## Hf3Zr2Ga3 (space group P63/mcm)
r²SCAN results
magnetic moment per atom: 0.14 μB/atom